* Zr8N8HI8 (#25): r²SCAN+rVV10 calculated density 5.22 g/cm^3, E_coh per atom 5.56 eV atom⁻¹, DOS at the Fermi level 0.094 per eV per atom
* Dy3Ag3As4 (I-43d): r²SCAN V/N 21.2 Å3/atom